| formula | space group | case | functional | remark | result |
|---|---|---|---|---|---|
| tetragonal BaSrHfSnO6 | I-4 | - | PBEsol | - | mass density 7.432 g/cm³; avg. NN distance rNN 2.193 Å; cell parameter a 5.781 Å; cell length c 8.265 Å; mean separation ⟨d⟩ between hafnium and its 6 closest neighbors 2.063 Å; mean separation ⟨d⟩ between tin and its 6 closest neighbors 2.069 Å |
| trigonal magnesium silicon nitride (MgSiN2) | P3m1 | Sb on the Si site, on 1 of 9 sublattice sites | PBEsol | doubtful: the moment doesn't fit the electron count, so bands are partly filled on this k-mesh | net spin magnetic moment per cell 0.778 Bohr magnetons; highest spin moment of any atom 0.138 Bohr magnetons |
| GeSi4C | P3m1 | neutral Si vacancy (site 4 of 4), 24-atom cell, from the pure elements | PBEsol | - | E_f 0.99 eV |
| monoclinic HfZrNbS6 | Cm | - | r2SCAN | doubtful | N(E) within ~0.4 eV of EF 0.306 states/eV per atom |
| zirconium disilicide (ZrSi2) | - | (110)-oriented film, approximately 7 Å thick, with Ta on the outermost Zr sites | revPBE | - | calculated energy band gap 0.00 eV |
| TaWSi4 | - | (010)-oriented film, approximately 8 Å in thickness, {001}-oriented in the parent tetragonal frame, aluminum in place of the outermost silicon | PBEsol | doubtful | N(E) within ~0.2 eV of EF 0.510 states/eV per atom |
| tetragonal HfSnSi2O8 | I-4m2 | - | PBEsol | - | mass density 6.213 g/cm³; avg. NN distance rNN 1.713 Å; cell parameter a 6.541 Å; cell length c 6.014 Å; mean separation ⟨d⟩ between hafnium and its 8 closest neighbors 2.167 Å; mean separation ⟨d⟩ between tin and its 8 closest neighbors 2.190 Å |
| monoclinic Zn4S3Se (0 1 0) surface | Cm | 9.8-Å-thick slab | Stillinger-Weber (force field) | - | surface energy γ 1.10 J/m² |
| monoclinic Ag4SeTe (0 1 0) surface | Pc | 8.7-Å-thick slab | LDA | - | ionization potential 5.11 eV |
| Ni3PtGeSi3 | Pm | - | RPBE | doubtful: it includes the strain energy of another functional's geometry | formation energy referenced to the Pm phases of Pt4GeSi3 and Ni4GeSi3 -1.225 meV atom⁻¹ |
| rhombohedral MoSn2S6 | R-3 | - | LDA | - | calculated energy band gap 0.00 eV |
| monoclinic Mg2SnSiN4 | P21 | - | PBE | - | mean separation ⟨d⟩ between tin and its 4 closest neighbors 2.076 Å |
| orthorhombic Ga2Al3 | Immm | neutral Al-on-Ga antisite, Al-rich case, periodic cell with 35 atoms | SevenNet-l3i5 (machine-learned potential) | doubtful: it relaxed to a cell whose proportions differ from the given one's by over 8% | E_f 0.03 eV |
| hexagonal AgMg2 | P63/mmc | - | LDA | - | E_f 0.17 eV per atom |
| orthorhombic HfZr2CN2 | Cmcm | - | PBE | - | formation energy referenced to the I4/mmm phases of Zr3CN2 and Hf3CN2 5.791 meV atom⁻¹ |
| hexagonal CoFe (11-20) surface | P-6m2 | 7.4-Å-thick slab | PBE | doubtful | N(E) within ~0.2 eV of EF 2.590 states/eV per atom |